rhombohedral Al3Ni2CoRu2 (space group R3m, no. 160), +3% [1-100] uniaxial strain / DFT-PBEsol / total magnetic moment per atom: 0.3 μB per atom
wolframite NbInO4, +1.5% [010] uniaxial strain / DFT-PBEsol / strong optical absorption onset E_onset at 10 μm⁻¹: 3.704 eV / spectral reflectance at 589 nm: 18.38 % / index of refraction at 589 nm: 2.501 / k at 589 nm: 0.000 / index of refraction at 193 nm: 1.824 / k at 193 nm: 1.254
NaPbLaBr6 (space group P3) / vdW-DF2 / theoretical minimum direct energy gap: 2.755 eV
orthorhombic TlAg2RbSe2 (space group Pmma, no. 51) / DFT-HSE06 / mass per unit volume: 6.391 g/cm^3 / mean nearest-neighbour distance: 2.920 angstrom
monoclinic Fe3Ge5Se2Te6 (space group Cm, no. 8) / DFT-PBEsol / average nearest-neighbor distance at the 6-coordinate Fe site: 2.605 angstrom
monoclinic In2AuAg3Ba3 (space group Cm, no. 8), +1% isotropic strain within the (100) plane / PET-OMat-S (machine-learned potential) / V/N: 31 Å3/atom
orthorhombic MgCaF4 (space group Cmcm, no. 63) / DFT-HSE06 / theoretical minimum direct energy gap: 8.185 eV
triclinic C18H14O2Se2 (space group P-1, no. 2), (010)-plane biaxial strain: +1.5%, cell clamped out of plane / r2SCAN+D3(BJ) (remark: doubtful) / conduction-band effective mass: 1.25 m_0
cubic PdFeNb6 (space group Pm-3, no. 200) / BEEF-vdW / formation energy from the elements: -0.1 eV/atom
Cs2LiNF6 (space group Fm-3m) / r2SCANh / theoretical energy gap: 3.9 eV
orthorhombic PbSnFe (space group Ima2, no. 46), opposite spins on successive (100) layers / HISS / theoretical energy gap: 0.0 eV
monoclinic As2SSe2 (space group C2/m, no. 12), under 2 GPa pressure / rev-vdW-DF2 / V/N: 22 Å3/atom